DFT results

crystal  theory  remark  energy of Nb in the substitutional position above its ground-state configuration there [eV]  relative energy of the substitutional Nb–vacancy pair on Cu sites, referenced to the most stable Nb state there [eV]
niobium diffusion in the Cu lattice  RPBE  the same calculation in r2SCAN missed its lab check  0.00  0.96